compound & space group & method & bulk modulus K [GPa] \\
\hline
ZnCd3Se4 & No. 215 & SevenNet-0 (machine-learned potential) & 46 \\